First-principles data

## Sn(101) [I41/amd] grown on Ti2AlN(10-10) [P63/mmc]
r2SCAN+rVV10 results
work of separation: 1.65 J/m²
shortest distance across: 2.72 Å
contact potential: 0.0455 eV

## PrCd(100) [Pm-3m] grown on Cu(100) [Fm-3m], coincidence cell 4
r2SCAN+rVV10 results
work of separation: 2.40 J/m²
shortest distance across: 2.78 Å
contact potential: -1.82 eV

## R-3c AlF3(01-12) on Pbcn CaNb2O6(010)
r2SCAN+rVV10 results
work of separation: 1.05 J/m²
shortest distance across: 1.79 Å
interface dipole: 2.57 eV

## Sb2Te(0001) [P-3m1] grown on CaHCl(001) [P4/nmm]
r2SCAN+rVV10 results
remark: this method failed a lab check: work of separation
work of separation: 0.229 J/m²

## ZrO2(001) [P42/nmc] grown on RbDyO2(0001) [R-3m]
r2SCAN+rVV10 results
work of separation: 0.264 J/m²
shortest distance across: 3.00 Å
interface dipole: 2.16 eV

## Ag3PO4(100) [P-43n] grown on NdSF(001) [P4/nmm]
r2SCAN+rVV10 results
work of separation: 1.31 J/m²
shortest distance across: 2.31 Å
interface dipole: -0.00384 eV

## K(110)/N-terminated ε-TaN-type TaN(11−21)
r2SCAN+rVV10 results
work of separation: 1.21 J/m²
work of adhesion (at most twice the metal's surface energy): 0.265 J/m²
contact angle: 0 degrees
spacing: 1.41 Å

## Cmcm HfGe2(010) on Pca21 CoAsS(010)
r2SCAN+rVV10 results
remark: this method failed a lab check: work of separation
work of separation: 2.31 J/m²

## Al(111) on NaF(001) (rock salt structure)
r2SCAN+rVV10 results
remark: this method failed a lab check: a work of adhesion's change between two substrates
work of separation: 0.290 J/m²
work of adhesion (at most twice the metal's surface energy): 0.286 J/m²
contact angle: 136 degrees

## SrV2O6(100) [Pnma] grown on Bi2Se3(0001) [R-3m]
r2SCAN+rVV10 results
work of separation: 0.126 J/m²
shortest distance across: 2.83 Å
interface dipole: 0.481 eV

## MgS(100) [Fm-3m] grown on SrO(100) [Fm-3m], coincidence cell 2
r2SCAN+rVV10 results
work of separation: 0.518 J/m²
shortest distance across: 1.97 Å
interface dipole: 1.54 eV

## ScAlO3(100) [Pnma] grown on BaSnO3(110) [Pm-3m]
r2SCAN+rVV10 results
work of separation: 2.15 J/m²
shortest distance across: 1.79 Å
interface dipole: 0.648 eV

## BaSiO3(001) [P212121] grown on Ga2O3(100) [C2/m]
r2SCAN+rVV10 results
work of separation: 1.08 J/m²
shortest distance across: 1.93 Å
interface dipole: -1.85 eV

## P63/mmc MoSe2(0001) on R-3m Bi2GeTe4(0001)
r2SCAN+rVV10 results
work of separation: 0.272 J/m²
shortest distance across: 3.57 Å
interface dipole: 0.0287 eV

## Na(110)/TaN-terminated tungsten carbide-type TaN(10−11)
r2SCAN+rVV10 results
work of separation: 1.12 J/m²
work of adhesion (at most twice the metal's surface energy): 0.526 J/m²
contact angle: 0 degrees
spacing: 2.20 Å

## Ba3SnO(111) [Pm-3m] grown on WN(0001) [P-6m2]
r2SCAN+rVV10 results
work of separation: 3.58 J/m²
shortest distance across: 2.24 Å
contact potential: -4.55 eV